First-principles data

- gaseous Al(SiH3)⁺, doublet, cation of: (silyl)aluminium: ωB97X-D3(BJ) Hirshfeld charge of the aluminum atom 0.72 e, Hirshfeld group charge q(silyl) 0.28 e, Hirshfeld spin density on Al 0.60, Hirshfeld spin on the silyl ligand 0.39
- indium gallium oxide (amorphous, 2 In per 1 Ga), O atom (bonded to 2 In and 2 Ga at 1.80 to 2.30 Å), defect-free, quenched sample 1: HSE06 on r2SCAN geometries (remark: such values missed their lab check; a learned potential made the glass; the sign means little, as η is near 1) ¹⁷O QCC (C_Q) 2.30 MHz
- Ta3Be2 (P4/mbm), (111) top surface, current along [10-1], single crystal with fully diffuse surfaces: r2SCAN + a Boltzmann size-effect model (remark: not checked against measurements; its bulk resistivity comes from a calculation that missed its lab check; the phonons aren't converged) 295 K resistivity of a square nanowire, 5 nm × 5 nm cross-section 58.5 uOhm cm, 295 K resistivity of a square nanowire, 10 nm × 10 nm cross-section 46.1 uOhm cm, 295 K resistivity of a square nanowire, 20 nm × 20 nm cross-section 40.2 uOhm cm
- initially bare bixbyite In2O3(111), after replacing 6.8 O per nm² by 2 Br each, 1.78 nm² cell: r2SCAN+rVV10 (remark: a rebuilt layer, which a real surface needn't reach) mean QTAIM (Bader) atomic charge of added Br bonded to 2 In -0.50 e, mean Br-In bond distance for added Br coordinated to 2 In 2.682 Å
- Hf$_{0.5}$Zr$_{0.5}$O$_{2}$:B (Pca2₁, 12.5% cation-site substitution, 3.12% of O sites vacant for charge balance), stress-free, one quasi-random Hf14Zr14B4O62 cell: r2SCAN+rVV10 (remark: not checked against measurements) Hill average of the bulk modulus, K$_{H}$ 174 GPa, G$_{H}$ 80 GPa
- reaction Rh(acac)(cod)* → Rh(CH3C(O)CHC(CH2)O)(cod)* + H* on Rh(111) precovered with 10.2 Si per nm², 1.57 nm² cell, acac: acetylacetonate, cod: 1,5-cyclooctadiene: rev-vdW-DF2 (remark: this method missed its lab check on clean surfaces' barriers; the barrier may be far too high, as the path may not begin at the reactant's lowest pose; only an estimate, as no saddle converged; it binds differently on the clean surface) transition-state energy relative to that on the clean surface, both referenced to the gas phase -0.07 eV
- dissociation AlH(acac)* → AlH* + acac* on the Al/Sc-terminated Al$_{3}$Sc(111) surface, acac: acetylacetonate: harmonic transition-state theory on optB88-vdW//rev-vdW-DF2 (remark: the same calculation in rev-vdW-DF2 missed its lab check on barriers; DFT didn't follow the whole path) 200 °C forward rate constant, log10(k/s⁻¹) 5.4, 300 °C forward rate constant, log10(k/s⁻¹) 6.4, 400 °C forward rate constant, log10(k/s⁻¹) 7.1, log10 of the reverse rate constant in s⁻¹ at 300 °C, per site at unit coverages 7.5
- amorphous In-Ga-Zn oxide (In:Ga:Zn = 2:1:1), O atom (bonded to 3 In; 3.78 Å from the defect) at an O vacancy holding two H (charge 0; as two H on metals; the missing O was bonded to 3 In and 1 Zn; nearest metals In at 2.0 Å, In at 2.2 Å, In at 2.3 Å, Zn at 3.1 Å and Ga at 3.6 Å): LAK on r2SCAN geometries (remark: such values missed their lab check; a learned potential made the glass) ¹⁷O QCC (C_Q) 4.77 MHz
- indium zinc oxide (amorphous, 1 In per 3 Zn), Zn atom (neighbours O at 1.97, 1.98 and 2.01 Å; H at 1.67 Å; nearest metal Zn at 2.69 Å; 1.67 Å from the defect) at interstitial H (charge -1; as H on metal; nearest metals Zn at 1.7 Å, Zn at 1.7 Å, Zn at 2.6 Å, Zn at 2.6 Å and Zn at 2.7 Å): r2SCAN ΔSCF (remark: not checked against measurements; a learned potential made the glass; usually not the lowest form at this charge; without the cell's charged background, about 0.2 eV higher per unit of positive charge) Zn 2p core-level binding energy shift relative to the Zn average in the defect-free film 0.11 eV
- the first transition state in the aqueous cleavage of the Si-N bond of Si(NH2)3-NH2 (a cluster model of silicon nitride) by water (helped by NH4⁺), 3 further explicit waters, etchant at 1 mol/L, associative path; at this point: Si-O forms and H transfer: B3LYP-D4/C-PCM Si–N(leaving group) distance 1.887 Å, magnitude of the unstable-mode frequency 83 cm⁻¹, length of the forming Si–O bond 2.467 Å, angle between the incoming and leaving groups at the reaction center 169 deg
- metathesis reaction Pt(CH2CHCH2)2 + AlCl3 → Pt(CH2CHCH2)Cl + Al(CH2CHCH2)Cl2 in the gas phase: r2SCAN-D4//ωB97X-D3(BJ) (remark: not checked against measurements) heat of reaction ΔH at 298 K 111.2 kJ mol⁻¹
- grain boundary diffusion of Cu along the Σ5 (210)[001] symmetric tilt grain boundary in fcc Al: RPBE (remark: the same calculation in r2SCAN missed its lab check) E$_{seg}$ relative to the most stable bulk Al site (negative = bound) -0.47 eV
- the fcc Cu(001) / bcc Mo(001) junction, listed from the bottom up, matched at 8:5 surface cells, strained by up to 0.8%, each crystal's close-packed rows turned from the last one's by 18°: PBEsol (remark: the same calculation in r2SCAN missed its lab check; an idealized interface) work of adhesion between lower copper and upper molybdenum 3.61 J/m^2
- gaseous PtHMe3, name: hydridotrimethylplatinum: binary-encounter-Bethe (BEB) theory on Hartree-Fock orbitals with an ωB97M-V threshold (remark: not checked against measurements; Hartree-Fock's electronic state may differ from DFT's) rate coefficient for ionization by electron impact (Maxwell–Boltzmann distribution, k_BT_e = 2 eV) 4.9e-16 m³/s, rate coefficient for ionization by electron impact (Maxwell–Boltzmann distribution, k_BT_e = 3 eV) 3.4e-15 m³/s, rate coefficient for ionization by electron impact (Maxwell–Boltzmann distribution, k_BT_e = 5 eV) 2.1e-14 m³/s, rate coefficient for ionization by electron impact (Maxwell–Boltzmann distribution, k_BT_e = 10 eV) 1.1e-13 m³/s
- the aqueous cleavage of the Si-O bond of Si(OH)3-OSi(OH)3 (a cluster model of SiO2) by HF2⁻, 2 further explicit waters, etchant at 1 mol/L, associative path: ωB97M-V/SMD//B3LYP-D4 (remark: this method missed its lab check) Gibbs free energy barrier at 25 °C (largest rise from the reactants or any preceding minimum) 42.7 kJ mol⁻¹, base-10 logarithm of the per-bond Eyring rate in s⁻¹ at 25 °C and an etchant concentration of 1 mol L⁻¹ 5.3, log10 of the bimolecular Eyring rate constant per bond (L mol⁻¹ s⁻¹, 25 °C, dilute limit) 7.1
- Hf$_{0.5}$Zr$_{0.5}$O$_{2}$ in the tetragonal P42/nmc phase with 12.5% gallium and 12.5% tantalum substitution on the cation sublattice, stress-free, one quasi-random Hf12Zr12Ga4Ta4O64 cell: r2SCAN+rVV10 (remark: the tetragonal cell is distorted, and is tetragonal only on average; the cell is held, and may deform if free) effective frequency of the polar phonons 212 cm⁻¹